HfCoSi(010) surface [Pnma], film 3.8 angstroms in thickness / HSE / work function Φ: 4.13 eV
ThFe2Ge2 [I4/mmm], V_Th[0] center, 25-atom host supercell / GGA-PBEsol / mean radial displacement of the defect's first coordination shell (positive outward): 0.005 Å / maximum change in position of a host atom: 0.072 Å
ZrTiI4, sheet / r²SCAN / E_vac − E_CBM: 3.98 eV
Fe5Si3 [P63/mcm], Ir substituting for Fe (8-fold site), 1 in 20 / r²SCAN (remark: doubtful) / energy of substitution: 0.00 eV
MgYPd, (001) film, about 13 Å thick (on the ordered crystal's own axes), with Yb for the outermost Y / GGA-PBEsol / work function Φ: 2.96 eV
Nb2RuTe4(110) surface [C2/m], film 3.5 angstroms in thickness / r²SCAN / work function Φ: 4.74 eV
Sc5AsTe5(100) surface [C2/m], film 18.1 angstroms in thickness / SOGGA / calculated band gap: 0.00 eV
ordered PbS0.25Se0.5Te0.25(001) surface [C2/m], film 21.3 angstroms in thickness / r²SCAN / ionization potential (IP): 5.24 eV
Mn2Fe3Al3 [Immm] / GGA-PBEsol / V/N: 11.1 Å³/atom
Ti2TaCu6 [P6/mmm] / GGA-PBEsol / calculated band gap: 0.00 eV
Zr2N(101) surface [I41/amd], film 8.1 angstroms in thickness / BEEF-vdW / work function Φ: 3.22 eV
Bi2SO6 [C2/c], (001) surface, 15.6 Å film / HSE / mean nearest-neighbor separation: 1.775 Å / separation of the film's two opposite outermost atomic planes: 14.40 Å / shortest interatomic distance d_min: 1.458 Å
ordered Mg0.25Cd0.75S0.25Te0.75 [R3m] / SCAN+rVV10 / direction-averaged hole mass mh (harmonic mean): 0.239 m₀
ordered RbCuS0.5Te0.5 [Amm2], As_S center, 1/6 substitution / r²SCAN / energy of substitution: 2.17 eV
YNi4Sn6 [I-42m], (100) surface, 10.1 Å film / DFT-LDA / N(E) within ~0.2 eV of EF: 0.558 states/eV per atom
Mg7Sc [I4/mmm], V_Sc[0] center, 72-atom host supercell / r²SCAN / N(E) within ~0.4 eV of EF: 0.517 states/eV per atom